formula	space group	system	method	result
monoclinic hafnium oxide	No. 14	substitutional indium impurity at the hafnium site, in the q = -1 charge state	r2SCAN meta-GGA	average net Bader charge of 2 oxygen atoms at a distance of 2.1 Å from the defect centre -1.28 e; average net Bader charge of 2 oxygen atoms at a distance of 2.2 Å from the defect centre -1.31 e; average net Bader charge of 2 oxygen atoms at a distance of 2.3 Å from the defect centre -1.34 e; Bader atomic charge at a single O site (distance to defect centre: 2.4 Å) -1.34 e; Bader atomic charge at a single Hf site (distance to defect centre: 3.3 Å) 2.64 e; average net Bader charge of 4 hafnium atoms at a distance of 3.4 Å from the defect centre 2.65 e
α-cristobalite SiO$_{2}$(101) with 4.9 Q³ silanols/nm²	-	surface O atom (bonded to H and Si, and to La of the adsorbate; 0.1 Å above the adsorbate-free surface's top heavy atom) beside intact adsorbed LaCp3, θ = 0.61 nm⁻²	r²SCAN on r²SCAN+rVV10 geometries	atoms-in-molecules (AIM) charge on O in the ground state -1.49 e; Bader charge on O in the core-hole state, including the charge of the hole -1.05 e
sapphire (alumina)	-	substitutional germanium impurity at the aluminum site paired with a substitutional carbon impurity at the aluminum site, charge +2, atom: O with 1 C at 1.30 Å and 1 Al at 2.02 Å, 1.3 Å from the defect	r2SCAN meta-GGA	QTAIM atomic charge of O in the ground state -1.39 e; defect-induced change in the Bader charge on oxygen 0.29 e
IGZO	No. 10	zinc vacancy paired with a substitutional silicon impurity at the gallium site, Ga and Zn ordered in rows, charge -1, atom: O with 2 Ga at 1.83 to 1.96 Å and 1 Zn at 1.91 Å, 2.1 Å from the defect	r2SCAN meta-GGA	QTAIM atomic charge of O in the ground state -1.27 e; defect-induced change in the Bader charge on oxygen 0.03 e
monoclinic zirconia	-	interstitial fluorine atom paired with a substitutional germanium impurity at the zirconium site, in the q = -3 charge state	r2SCAN meta-GGA	Bader atomic charge at a single O site (distance to defect centre: 1.7 Å) -1.30 e; Bader atomic charge at a single O site (distance to defect centre: 2.2 Å) -1.28 e; Bader atomic charge at a single O site (distance to defect centre: 2.4 Å) -1.31 e; Bader atomic charge at a single O site (distance to defect centre: 2.6 Å) -1.31 e; Bader atomic charge at a single Zr site (distance to defect centre: 2.7 Å) 2.67 e; Bader atomic charge at a single O site (distance to defect centre: 2.8 Å) -1.31 e
ordered Hf$_{0.5}$Zr$_{0.5}$O$_{2}$	No. 7	substitutional silicon impurity at the hafnium site paired with a substitutional gallium impurity at the hafnium site, defect with net charge -1 in the polar orthorhombic polymorph, (001) planes occupied alternately by hafnium and zirconium	r2SCAN meta-GGA	Bader atomic charge at a single O site (distance to defect centre: 0.8 Å) -1.48 e; Bader atomic charge at a single O site (distance to defect centre: 2.0 Å) -1.51 e; Bader atomic charge at a single O site (distance to defect centre: 2.3 Å) -1.33 e; Bader atomic charge at a single O site (distance to defect centre: 2.4 Å) -1.32 e; Bader atomic charge at a single O site (distance to defect centre: 2.6 Å) -1.52 e; Bader atomic charge at a single O site (distance to defect centre: 2.7 Å) -1.28 e